boron-doped AlN, hexagonal BN-like polymorph with planarity enforced, 4.17% cation-site doping, clamped to the wurtzite phase's (0001) plane at +1% biaxial strain, one quasi-random Al46B2N48 cell / LDA (remark: not checked against measurements) / lattice constant a 3.098 Å / lattice constant c 4.370 Å
bcc Mo(110) / 4 atomic planes of bcc Ta(110) / bcc W(110) junction, listed from the bottom up, strained by up to 2.7%, close-packed rows parallel / LAK + Landauer transport (remark: the same calculation in r2SCAN missed its lab check on sharp joins of pure metals; an idealized interface) / specific resistance 1.75 fΩ m² / mean electron reflection probability (incident from the lower Mo) 68.5 % / mean electron reflection probability (incident from the upper W) 50.0 % / Landauer conductance per area 0.3392 ×10¹⁵ S/m²
aqueous Ga(OH)₂(H₂O)-AsH₂ + H₃PO₄ reaction (Ga–As cleavage, GaAs cluster model), no further explicit waters, etchant at 1 mol/L, a path on which the metal first binds the new group / PBE0-D3(BJ)/SMD//B3LYP-D4 (remark: this method missed its lab check; includes the metal's uptake of water; the metal may hold too few waters) / Gibbs energy of the reactant complex relative to the separated reactants (25 °C) -41.8 kJ/mol / Gibbs energy of the first transition state relative to the separated reactants (Ga-O forms, 25 °C) -3.9 kJ/mol / Gibbs energy of the first intermediate relative to the separated reactants (with the bond whole and a new group other than water on the metal, 25 °C) -58.2 kJ/mol / Gibbs energy of the second transition state relative to the separated reactants (3 H transfers, 25 °C) 4.9 kJ/mol / Gibbs energy of the second intermediate relative to the separated reactants (with the bond whole and a new group other than water on the metal, 25 °C) -30.0 kJ/mol / Gibbs energy of the product complex relative to the separated reactants (25 °C) -18.4 kJ/mol
Pt2Si (space group I4/mmm), interstitial O / r2SCAN / relaxation volume (216-site supercell) 12.0 Å³ / distance from the defect atom to the nearest Si atom 1.66 Å / Bader charge of the O defect atom -1.30 e
intermediate in the aqueous cleavage of the In-O bond of In(OH)2(H2O)-OGa(OH)2(H2O) (a cluster model of an oxide of In, Ga, Zn or Sn, such as IGZO or ITO) by HF with H3O⁺, 3 further explicit waters, etchant at 1 mol/L, its parts already together, a path on which the metal first binds the new group; at this point: with the bond whole and a new group other than water on the metal / ωB97M-V/SMD//B3LYP-D4 / In-O Wiberg bond order (bond to the leaving group) 0.37 / intrinsic atomic orbital charge on the central In 1.65 e / intrinsic atomic orbital charge on the leaving O -0.87 e / In-F Wiberg bond order (new bond) 0.47
zincblende SiGe (space group F4̄3m, cubic), fluorine interstitial (Fᵢ), an ordered alloy, charge 0, spin 1/2, about Cs symmetry, nucleus: Ge with 4 Si at 2.38 to 2.41 Å, 3.26 Å from the atom with the most spin / r²SCAN on HSE06 geometries (remark: this charge is never the stable one; the isotropic part lacks core polarization) / isotropic ⁷³Ge hyperfine coupling a -16.3 MHz / axial ⁷³Ge hyperfine coupling b (A∥ = a + 2b) 0.39 MHz
amorphous In-Ga mixed oxide with a molar In-to-Ga ratio of 1:2, O atom (bonded to 1 In and 3 Ga; 2.87 Å from the defect) at interstitial H (charge -1; as H on metal; nearest metals In at 1.9 Å, In at 1.9 Å, Ga at 2.7 Å, Ga at 2.8 Å and Ga at 3.3 Å) / HSE06 on r²SCAN geometries (remark: such values missed their lab check; a learned potential made the glass; usually not the lowest form at this charge) / quadrupole coupling C_Q of ¹⁷O 3.55 MHz
hydrogen-passivated Si(100)-2×1 surface with one hydrogen atom on each dimer atom, etch step (*O)(*Si)(*SiH)SiH + HCl(g) → (*Si)(*SiH)SiHCl + *OH (HCl breaking the Si-O back bond; O inserted in one of its back bonds), 1.18 nm² cell / rev-vdW-DF2//r²SCAN+rVV10 (remark: not checked against measurements) / adsorption energy before reaction (negative if bound) -0.32 eV / reaction energy (from the separated reactants to the product) 0.46 eV
rutile TiO2 with 1 Pb for Ti and 2 F for O in 8 formula units, lowest arrangement found, stress-free, space group Imm2 / HSE06 on r²SCAN+rVV10 geometries (remark: not checked against measurements) / calculated band gap 3.08 eV
loss of one Br atom from adsorbed SiBrCl to the surface, forming SiCl* and Br*, on Si-terminated NbSi₂(101̄2) / RPBE//rev-vdW-DF2 (remark: not checked against measurements) / reaction energy (each species adsorbed separately) -0.92 eV
amorphous InGaZnO_x (In/Ga/Zn molar ratio 3/1/2), O atom (bonded to 3 In; 3.31 Å from the defect) at interstitial H (charge -1; as a hydroxyl; nearest metals Ga at 2.5 Å, In at 2.8 Å, Zn at 2.8 Å, Zn at 3.2 Å and Ga at 3.3 Å) / r2SCAN (remark: not checked against measurements; a learned potential made the glass; it may ionize in a larger cell; metals trap two of the electrons, and in HSE06 such forms are almost never as stable as charge +1; without the cell's charged background, about 0.2 eV higher per unit of positive charge; with the core hole its sign may differ) / initial-state O 1s binding-energy shift (relative to its element's mean in the defect-free film) -0.40 eV / initial-state O 1s binding-energy shift (relative to the same atom without the defect) 0.03 eV
(Al, F)-codoped ZrO₂ in the antipolar Pbca structure (3.12% cation and 1.56% anion substitution, respectively), stress-free, one quasi-random Zr31AlO63F cell / LDA (remark: not checked against measurements) / energy relative to the polar Pca21 phase -4.5 meV per formula unit
amorphous In-Zn mixed oxide with a molar In-to-Zn ratio of 1:3, In atom (with a share of the trapped electrons; neighbours O at 2.08, 2.12, 2.22 and 2.33 Å; nearest metal In at 2.79 Å; 2.96 Å from the defect) at interstitial H (charge -1; as a hydroxyl; nearest metals Zn at 2.4 Å, Zn at 2.5 Å, Zn at 2.6 Å, Zn at 2.6 Å and Zn at 2.7 Å) / LAK on r²SCAN geometries (remark: such values missed their lab check, which had only other elements; a learned potential made the glass; it may ionize in a larger cell; metals trap two of the electrons, and in HSE06 such forms are almost never as stable as charge +1) / quadrupole coupling C_Q of ¹¹⁵In 194 MHz / field-gradient asymmetry η 0.72
clean (111) surface of copper, RuO4 adsorbed on a full inhibitor layer of 1,2,4-triazole (bound by triazole → C2H2N3* + ½ H2; 5.4 per nm²), less one molecule per cell,, 1.48 nm² cell, gas at 10 Pa / transition-state theory on rev-vdW-DF2//r²SCAN+rVV10 (remark: not checked against measurements; the inhibitors move aside, over an unknown barrier; with estimated vibrations) / log10 of the equilibrium fractional coverage by the intact molecule, ignoring reactions (250 °C) 0.0
isolated neutral N–Sn diatomic system, lowest electronic state found / scalar-relativistic r²SCAN / highest occupied orbital energy (1.6 Å apart) -6.69 eV / highest occupied orbital energy (1.8 Å apart) -6.10 eV
SiO2 on Si(001) under 1.5% biaxial compression, Si dangling bond (backed by three Si, a model of the Pb1 centre) near the interface, 1.0 Å into the Si from interface 1 / HSE06 (remark: one site in one model; shallow levels aren't counted) / stable charge with the Fermi level at the VBM of Si 1 e / stable charge with the Fermi level at the CBM of Si 0.00 e
charge-compensated Sr-doped tetragonal Hf₀.₅Zr₀.₅O₂ (P42/nmc) with Sr on 3.12% of cation sites and vacancies on 1.56% of O sites, clamped to the polar phase's (111) plane at 0% biaxial strain, in its own lowest orientation, one quasi-random Zr16Hf15SrO63 cell / r2SCAN (remark: the same calculation in r2SCAN+rVV10 missed its lab check; the tetragonal cell is distorted, and is tetragonal only on average) / mean static permittivity (at fixed strain) 37.6 / static permittivity normal to the film (at fixed strain, with its fourfold axis at about 55° to the film's normal) 38.6 / lowest principal static permittivity (at fixed strain) 22.2 / middle principal static permittivity (at fixed strain) 41.9 / highest principal static permittivity (at fixed strain) 48.8
the reaction Mo((CH3)3CN)2(N(CH3)2)2* + O* → Mo((CH3)3CN)2(CH3NCH2)(N(CH3)2)* + OH* on Mo(110) precovered with 9.1 O per nm², 1.75 nm² cell / rev-vdW-DF2 / C-H distance in the transition state (breaking bond) 1.46 Å / H-O distance in the transition state (forming bond) 1.22 Å / magnitude of the transition state's imaginary frequency (rigid slab) 1324 cm-1 / net Bader charge on the adsorbate in the transition state -1.84 e / zero-point correction to the forward barrier -0.13 eV
the aqueous cleavage of the Si-Si bond of SiF3-SiH3 (a cluster model of silicon) by HF2⁻, 3 further explicit waters, etchant at 1 mol/L, associative path / ωB97M-V/SMD//B3LYP-D4 (remark: this method missed its lab check) / Gibbs energy of the reactant complex relative to the separated reactants (25 °C) 13.0 kJ/mol / Gibbs energy of the first intermediate relative to the separated reactants (adduct, 25 °C) -15.1 kJ/mol / Gibbs energy of the second transition state relative to the separated reactants (Si-F forms and H transfer, 25 °C) 2.5 kJ/mol / Gibbs energy of the second intermediate relative to the separated reactants (adduct, 25 °C) -9.4 kJ/mol / Gibbs energy of the third transition state relative to the separated reactants (Si-Si breaks and H transfer, 25 °C) 43.2 kJ/mol / Gibbs energy of the product complex relative to the separated reactants (25 °C) -161.1 kJ/mol
clean RuAl(110) surface, surface Ru atom (bonded to 6 Al and 4 Ru, and to Si and Cl of the adsorbate; 0.2 Å above the adsorbate-free surface's top heavy atom; one of 2 alike) beside reacted Si2Cl6 (split into Cl3Si2 (on Ru) and 3 × Cl (on Al and Ru)), coverage 1.00 per nm² / PBEsol ΔSCF on r²SCAN+rVV10 geometries (remark: its lab check passed, but had no case like this; other products may be lower) / core-level Ru 3d5/2 binding-energy shift (relative to the substrate's own line) 0.35 eV
hydroxylated m-ZrO₂(1̄11) slab carrying 4.5 bridging OH per nm², reaction O-[C3H9Si]* + Zr(NMe2)4 → O-Zr(NMe2)3* + [C3H9Si]NMe2 (Zr(NMe2)4 = tetrakis(dimethylamido)zirconium) at a full inhibitor layer of (dimethylamino)trimethylsilane (bound by SiMe3(NMe2) + H* → SiC3H9* + C2H7N; 3.0 per nm²), 1.33 nm² cell / HSE06-D3(BJ)//r²SCAN+rVV10 (remark: not checked against measurements) / reaction energy (from the separated reactants to the adsorbed products) 2.01 eV / reaction energy (from the separated reactants to the separated products) -0.15 eV
amorphous InGaZnO_x (In/Ga/Zn molar ratio 10/1/1), O atom (bonded to 2 In and 1 Ga; 3.59 Å from the defect) at an O vacancy holding one H (charge -1; as H on metal; the missing O was bonded to 3 In; nearest metals Ga at 1.6 Å, In at 2.1 Å, In at 2.1 Å, In at 2.2 Å and In at 3.9 Å) / r2SCAN (remark: not checked against measurements; a learned potential made the glass; it may ionize in a larger cell; metals trap two of the electrons, and in HSE06 such forms are almost never as stable as charge +1; without the cell's charged background, about 0.2 eV higher per unit of positive charge; with the core hole its sign may differ) / initial-state O 1s binding-energy shift (relative to its element's mean in the defect-free film) 0.15 eV / initial-state O 1s binding-energy shift (relative to the same atom without the defect) -0.01 eV
α-aluminum(III) oxide (space group R3̄c, rhombohedral), silicon-for-aluminum substitution next to the oxygen vacancy (SiAl–VO), in its lowest form at each charge / r2SCAN (remark: the supercell may bias an open shell's anisotropy; not checked against measurements) / slope of the formation energy with tensile biaxial strain in the (001) plane (charge -2, Fermi level at the valence band top) -537 meV/% / slope of the formation energy with tensile strain under uniaxial stress along [100] (charge -2, Fermi level at the valence band top, minimum over orientations) -260 meV/% / slope of the formation energy with tensile strain under uniaxial stress along [100] (charge -2, Fermi level at the valence band top, maximum over orientations) -80 meV/%
gaseous AlMe2(OCH2CF3)⁻, doublet, anion of: dimethyl(2,2,2-trifluoroethoxo)aluminium / ωB97X-D3(BJ) / Hirshfeld spin population on the 2,2,2-trifluoroethoxo ligand 0.08